DFT results

With LDA, we obtain for a Bi-for-Te substitution in Hg3CdSe2Te2 [Cmm2, #35] (1/8 substitution) (remark: doubtful: it includes the strain energy of another functional's geometry) a substitution energy of 1.17 eV. With PBE, we obtain for AlScO3 [C2/m] a mean distance from Sc to its 4 nearest neighbours of 2.061 Å. With PBE, we obtain for a (11-20) slab of AlHf (about 8 Å thick, with lutetium in place of the outermost aluminum) (remark: doubtful) a density of states within about 0.2 eV of the Fermi level of 1.020 states/eV per atom. With PBEsol, we obtain for MgZnCd2F8 [Immm] a formation energy of -2.52 eV/atom. Calculations on an isolated sheet of Ga4In2Se3S3 [Cm, #8] (1L) with r²SCAN+D3(BJ) yield a cleavage energy of 0.26 J/m2. Calculations on a Sb-for-Se substitution in a sheet of HfSeTe (25% Sb doping) with r2SCAN (remark: doubtful) yield a work function of 5.40 eV. Calculations on a Sb-for-Se substitution in Zn3SSeTe [P3m1, #156] (1/4 substitution) with LAK (remark: doubtful: the moment doesn't fit the electron count, so bands are partly filled on this k-mesh) yield a calculated widest gap near the Fermi level of 1.033 eV and a calculated gap between filled and empty levels of 0.000 eV. Calculations on a neutral Zn vacancy in zinc-blende ZnO (Zn-rich case, periodic cell with 32 atoms) with PBEsol yield a formation energy of 5.45 eV. Calculations on MoNbS2Se2 [P-6m2, #187] with optB88-vdW (remark: doubtful) yield a density of states within about 0.4 eV of the Fermi level of 0.429 states/eV per atom. With PBE, we obtain for a (110)-oriented W3NbTa surface [I4mm, #107] (film thickness 9.1 Å) a density of states within about 0.2 eV of the Fermi level of 0.778 states/eV per atom. Calculations on SrPbHf2Si6O18 [P312] with SevenNet-0 (machine-learned potential) yield a volume of 14.0 Å³/atom. With LDA, we obtain for a (100)-oriented MgCd2Se3 surface [I-4m2, #119] (film thickness 6.4 Å) (remark: doubtful: it includes the strain energy of another functional's geometry) a surface energy of 0.50 J/m2. With LDA, we obtain for an isolated sheet of ordered GaSe0.5S0.5 [P63mc, #186] (layer count 3) (remark: doubtful) an ionization potential of 5.39 eV. With PBEsol, we obtain for the (010) surface of InGa5As6 [Cm] (18.2 Å film) a surface energy of 0.68 J/m2. Calculations on NaH [Fm-3m] with PBEsol+D3(BJ) yield a shear modulus (Hill average) of 23.63 GPa, a Young's modulus (Hill average) of 54.96 GPa, an elastic constant C11 of 58.57 GPa, an elastic constant C12 of 11.51 GPa and an elastic constant C44 of 23.69 GPa. With rSCAN, we obtain for Nb2CN [P4/mmm] (remark: doubtful) a density of states within about 0.4 eV of the Fermi level of 0.444 states/eV per atom. With MACE-MPA-0+D3(BJ) (machine-learned potential), we obtain for In5P2As2Sb [Imm2, #44] a volume of 28.6 Å³/atom. With rev-vdW-DF2, we obtain for an isolated sheet of CuSb4AlTe8 [C2/m, #12] (1L) a cleavage energy of 0.39 J/m2. With PBEsol, we obtain for FeMnO2 [I41/amd, #141] a density of states within about 0.2 eV of the Fermi level of 0.586 states/eV per atom, a spin polarisation near the Fermi level of -55.32 % and a largest spin moment on one atom of 4.686 μB. With r2SCAN, we obtain for CrSi2-type NbGe2 a density of 8.171 g/cm³, a mean distance to the nearest neighbour of 2.668 Å, a lattice constant a of 4.976 Å, a lattice constant c of 6.772 Å and a mean distance from Nb to its 10 nearest neighbours of 2.797 Å. Experimentally, it has a density of 8.295 g/cm³ (CrSi2 type, X-ray density) and a = 4.96, c = 6.77 Å (hexagonal). Calculations on Ga2AlIn3N6 [P31m, #157] with PBE yield a bulk modulus of 143 GPa. With r2SCAN, we obtain for hcp Ni a magnetic moment of 0.71 μB/atom. Experiment gives Ni (fcc, Fm-3m) a saturation moment per atom of 0.61 μB (0 K). Calculations on an Ag-for-Zn substitution in SnZnPd4Li2 [R-3m, #166] (1/4 substitution) with PET-OMAD-S (machine-learned potential) yield a substitution energy of 1.13 eV. Calculations on SnGeSi2O8 [Cmm2, #35] with PBEsol yield a static dielectric constant of 14.3.